Simulation summary

With r²SCAN, we obtain for Pt on Si's site in α-quartz SiO2 [P3221] (net spin 1 μB at charge +1 and 2 μB at charge 0) (remark: the spin is unsure; a lower electronic state was found; such values missed their lab check) an emission width at 0 K (electron capture at charge +1) of 0.57 eV.
With HISS, we obtain for yttrium incorporated on the lanthanum sublattice in A-type La<sub>2</sub>O<sub>3</sub> (total magnetic moment 0 μB for q = 0 and 1 μB for q = -1) (remark: the host also self-traps holes; such values missed their lab check) an emission width at 0 K (hole capture at charge -1) of 0.48 eV.
Calculations on carbon incorporated on the oxygen sublattice in monoclinic HfO<sub>2</sub> (4-fold Hf-coordinated O site, mean distance 2.20 Å, total magnetic moment 1 μB for q = -1 and 0 μB for q = -2) with DD-r2SCAN (remark: one charge is never the lowest (negative U); such values missed their lab check) yield an emission width at 0 K (electron capture at charge -1) of 0.51 eV.
With HISS, we obtain for rhodium incorporated on the silicon sublattice in zincblende GeSi [F-43m] (ordered compound, not a random alloy, M<sub>tot</sub>(q = +1) = 0 μB, M<sub>tot</sub>(q = 0) = 1 μB) (remark: the same atoms are lower as another defect; such values missed their lab check) an emission width at 0 K (electron capture at charge +1) of 0.10 eV and an emission width at 0 K (hole capture at charge 0) of 0.11 eV.
Calculations on an yttrium interstitial in Si (total magnetic moment 0 μB for q = +3 and 1 μB for q = +2) with DD-r2SCAN (remark: such values missed their lab check) yield an emission width at 0 K (electron capture at charge +3) of 0.10 eV.
With r²SCAN, we obtain for cobalt incorporated on the silicon sublattice in 4H-CSi (at the h site of Si, total magnetic moment 3 μ_B for q = 0 and 4 μ_B for q = -1, metastable configuration for q = 0) (remark: the spin is unsure; a lower electronic state was found; such values missed their lab check) an emission width at 0 K (electron capture at charge 0) of 0.36 eV and an emission width at 0 K (hole capture at charge -1) of 0.30 eV.
Calculations on arsenic incorporated on the silicon sublattice in beta-N<sub>4</sub>Si<sub>3</sub> (spin-polarized, total moment 1 μB at charge state 0 and 0 μB at charge state -1, not the lowest-energy structure but a metastable one at charge state 0) with r²SCAN (remark: it has rearranged away from the named sites; one charge is never the lowest (negative U); such values missed their lab check) yield an emission width at 0 K (electron capture at charge 0) of 0.66 eV.
Calculations on an oxygen-site vacancy in monoclinic Ga<sub>2</sub>O<sub>3</sub> (on O bonded to 3 Ga at 1.87 Å on average, magnetization 1 μB per cell at charge +1 and 0 μB per cell at charge 0, not the lowest-energy form at charge +1) with HISS (remark: one charge is never the lowest (negative U); such values missed their lab check) yield an emission width at 0 K (electron capture at charge +1) of 0.56 eV.
With HISS, we obtain for a pair made of boron incorporated on the gallium sublattice and a gallium-site vacancy in GaN (total magnetic moment 2 μB for q = -1 and 1 μB for q = -2) (remark: such values missed their lab check) an emission width at 0 K (electron capture at charge -1) of 0.45 eV and an emission width at 0 K (hole capture at charge -2) of 0.43 eV.
With HSE, we obtain for sulfur incorporated on the oxygen sublattice in m-O<sub>2</sub>Zr (on O bonded to 3 Zr at 2.09 Å on average, magnetization 1 μB per cell at charge +3 and 0 μB per cell at charge +2, not the lowest-energy form at charge +2) (remark: it has rearranged away from the named sites; one charge is never the lowest (negative U); such values missed their lab check) an emission width at 0 K (electron capture at charge +3) of 0.55 eV.
With HSE, we obtain for a silicon-site vacancy in zircon-type HfO<sub>4</sub>Si (total magnetic moment 2 μB for q = -2 and 1 μB for q = -3) (remark: one charge is never the lowest (negative U); the spin is unsure; such values missed their lab check) an emission width at 0 K (hole capture at charge -3) of 0.48 eV.
With HSE, we obtain for a single vacancy in Ge (total magnetic moment 1 μB for q = -3 and 0 μB for q = -4) (remark: such values missed their lab check) an emission width at 0 K (hole capture at charge -4) of 0.05 eV.
Calculations on a pair made of an oxygen-site vacancy and an oxygen-site vacancy in OZn (total magnetic moment 1 μB for q = +3 and 0 μB for q = +2) with HISS (remark: one charge is never the lowest (negative U); the pair isn't bound at some charges; such values missed their lab check) yield an emission width at 0 K (electron capture at charge +3) of 0.36 eV.
Calculations on chromium incorporated on the aluminum sublattice in alpha-Al<sub>2</sub>O<sub>3</sub> (total magnetic moment 2 μB for q = +1 and 3 μB for q = 0) with r²SCAN (remark: such values missed their lab check) yield an emission width at 0 K (electron capture at charge +1) of 0.75 eV.
With HISS, we obtain for substitutional gallium in C [Fd-3m] (total magnetic moment 2 μB for q = +1 and 1 μB for q = 0) (remark: such values missed their lab check) an emission width at 0 K (electron capture at charge +1) of 0.38 eV.
With r²SCAN, we obtain for cadmium incorporated on the aluminum sublattice in AlN (total magnetic moment 2 μB for q = +1 and 1 μB for q = 0) (remark: such values missed their lab check) an emission width at 0 K (electron capture at charge +1) of 0.41 eV.